DFT results

YLiSe₂ (space group R3̄m, rhombohedral)
functional: r2SCAN+rVV10
energy to give off solid Se: 3.06 eV per Se atom
mass that the first step gives off as Se: 6.2 %

SnNi₉ (space group P4/mmm, tetragonal)
functional: r2SCAN
energy of formation: 0.0 eV per atom

MoAlF₆ (space group R3̄, rhombohedral)
functional: r2SCAN
energy of formation: -3.2 eV per atom

SrEuSe2 (space group I41/amd)
functional: r2SCAN+U, with Eu²⁺ and U = 5 eV
position of the lowest empty 4f level by r2SCAN+U: 9.9 eV
position of the highest filled 4f level by r2SCAN+U: -0.4 eV

SnPt₂La₂ (space group P4/mbm, tetragonal)
functional: PBE
energy of formation: -1.1 eV per atom

HgCsOBr (space group Pnma, orthorhombic)
functional: HSE06
calculated least direct gap: 3.89 eV

LiNiSnO4 (space group Imma)
functional: r2SCAN+U
density: 5.36 g/cm³
energy above competing phases: 40 meV/atom

WCrCl₆ (space group P3̄1m, trigonal)
functional: r2SCAN with spin-orbit coupling in second variation
anisotropy constant K in r2SCAN: -4.85 MJ/m³
anisotropy energy per magnetic atom in r2SCAN: -3.236 meV
orbital moment of the most magnetic atom in r2SCAN: -0.021 μB

HfO2 (space group P42/m)
functional: r2SCAN
density: 5.94 g/cm³
energy above competing phases: 200 meV/atom
cohesive energy: 7.62 eV/atom
experimental value: HfO2 (phase not stated): density = 10.108 g/cm³ (X-ray diffraction), cohesive energy = 7.98 eV per atom (atomization enthalpy at 298 K, from measured heats, thermochemical cycle)

CoGdGe₃ (space group I4mm, tetragonal)
functional: r2SCAN
volume: 18 Å³ per atom

MnLiAs (space group P4/nmm, tetragonal)
functional: PBE
energy of formation: -0.5 eV per atom

AlBN₂ (space group I4̄2d, tetragonal)
functional: HSE06
calculated band gap: 4.2 eV

FrSrSb (space group P4/nmm)
functional: HSE06
calculated band gap: 1.6 eV

antifluorite IrK₂Cl₆
functional: r2SCAN+rVV10
volume: 25 Å³ per atom

Cs2BaCaSb2 (space group P-4m2)
functional: r2SCAN+rVV10
volume: 47 Å³ per atom

PI₃NH₃ (space group Cm, monoclinic)
functional: r2SCAN+D4
density: 3.57 g/cm³